crystal	system	method	remark	minimum removal energy over the sites sampled, any ligands coming from the surface [eV]
initially bare Ir(100), after adsorbing 0.9 Cl per nm²	removal of one surface atom as Ir(g), 1.18 nm² cell	rev-vdW-DF2//r2SCAN+rVV10	not checked against measurements; an upper bound	8.13
hydroxylated α-Al2O3(1-102), with 4.1 terminal OH and 4.1 bridging OH per nm², after adsorbing 1.6 HCl per nm²	removal of one surface atom as H2O(g), 1.22 nm² cell	rev-vdW-DF2//r2SCAN+rVV10	not checked against measurements; an upper bound; the starting surface has a lower form	1.73